{"formula": "Ni2ZrSn", "sg": "Fm-3m", "case": "(111) surface, ending in half a plane of Sn over Ni", "xc": "r2SCAN", "mean tensile surface stress (τ11 + τ22)/2 [N/m]": 1.9}